At the MS1 level, FePtNi [I4mm] shows a DOS within ~0.2 eV of EF of 0.605 states/eV per atom, a ⟨vF⟩ of 5.157 10⁵ m/s, a spin polarisation near the Fermi level of -41.90 % and a maximum spin magnetic moment on a single atom of 3.053 Bohr magnetons.
At the PET-OMat-S (machine-learned potential) level, SnGeSiN4 [Imma, no. 74] shows an elastic Debye temperature θD of 763.5 K.
According to HSEsol, CoV [Pm-3m, no. 221] has a calculated energy gap of 0.00 eV.
At the SevenNet-l3i5 (machine-learned potential) level, InGa3N3As [P3m1] shows a formation energy from the elements of -0.09 eV/atom.
According to optB88-vdW, Sc2S2Se [Immm, no. 71] has a calculated Eg^dir of 1.532 eV.
According to r2SCAN+rVV10, HfMo3SSe5Te2 [Pm, no. 6] has a DOS within ~0.4 eV of EF of 0.303 states/eV per atom and an energy of mixing ΔE_mix (reference states: Mo4SSe5Te2 and Hf4SSe5Te2, both in space group Pm) of 51.18 meV/atom.
At the r2SCANh level, BaAl2SiSe6 [P1, no. 1] (+1.2% biaxial strain parallel to (010)) shows a calculated energy gap of 3.53 eV.
At the LDA level, RbAlTe2 [I4/mcm] shows an average volume per atom of 31.7 Å³ per atom.
At the rVV10 level, SnTe [R-3m, no. 166] (cell parameters taken from PtTe) shows a DOS within ~0.2 eV of EF of 0.189 states/eV per atom and a ⟨vF⟩ of 7.103 10⁵ m/s.
At the r²SCAN level, In3P2Sb [Cm] shows an average volume per atom of 28.7 Å³ per atom.
At the GGA-PBEsol level, MgBi2 [I4122, no. 98] (remark: without LO-TO splitting) shows a top zone-centre optical mode of 232 cm⁻¹.
According to PET-OMAD-S (machine-learned potential), Pb4CdSTe4 [R-3m, no. 166] has an elastic stiffness coefficient c44 of 27.05 GPa, a νH of 0.335, an aggregate compressional wave velocity VP of 2.875 km s⁻¹, a transverse wave speed cT in a polycrystalline solid of 1.431 km s⁻¹ and an elastic Debye temperature θD of 153.1 K.
According to MACE-MPA-0 (machine-learned potential), Zr4CO3 [P2/m, no. 10] (remark: doubtful: it relaxed to a cell whose proportions differ from the given one's by over 8%) has a formation energy from the elements of -2.12 eV/atom.
According to GGA-PBEsol, Ta5Ru [C2/m, no. 12] (uniaxially strained by -1.5% along [010]) (remark: without LO-TO splitting) has a top zone-centre optical mode of 204 cm⁻¹.
According to LDA, KO [P63/mmc] has a formation energy from the elements of -1.33 eV/atom. Measurements on K2O2 (Cmce) find a formation enthalpy of -494.1 kJ/mol, or -1.28 eV/atom (298.15 K).
At the GGA-PBEsol level, ScSi2 [Cmcm, no. 63] (cell parameters taken from ScGe2) (remark: without LO-TO splitting) shows a top zone-centre optical mode of 386 cm⁻¹.